DFT results

With DFT-PBEsol, we obtain for Ru-doped Ir Σ5 (210)[001] symmetric tilt grain boundary (fcc) (solute coverage of one atom per 0.83 nm²) (remark: the same calculation in r2SCAN missed its lab check) a segregation energy from a substitutional site in bulk Ir (negative if bound) (most stable site) of -0.01 eV.